DFT results

* InGaZnO4 (amorphous, low density, 4.75 g/cm³), O atom (bonded to 1 In, 1 Ga and 1 Zn; to 3 In and 1 Zn without the defect; 3.37 Å from the defect) at interstitial H (charge -1; as a hydroxyl; nearest metals Zn at 2.3 Å, In at 2.6 Å, In at 2.7 Å, In at 2.8 Å and Ga at 2.9 Å): LAK on r²SCAN geometries (remark: such values missed their lab check; a learned potential made the glass; metals trap two of the electrons, and in HSE06 such forms are almost never as stable as charge +1; includes a lasting rearrangement of the glass) quadrupole coupling C_Q of ¹⁷O -4.88 MHz
* GeMe4 adsorbed on α-cristobalite SiO2(101) with 4.9 single silanols per nm², adsorbed as the whole molecule, 0.61 per square nanometre: r²SCAN+rVV10 deformation energy of the surface 0.05 eV, deformation energy of the adsorbate 0.01 eV, interaction energy of the deformed adsorbate and surface -0.50 eV, nonlocal dispersion term of the adsorption energy -0.27 eV